Strontium at the lanthanum position (6-fold site) in orthorhombic La3NbO7 [C2221] (Sr doping level: 8.33%) was studied in revPBE0, where its computed HOMO-LUMO energy gap ΔE_HL equals 0.000 eV, its net spin magnetization integrated over the cell equals 1 μ_B and its highest spin moment of any atom equals 0.283 μ_B.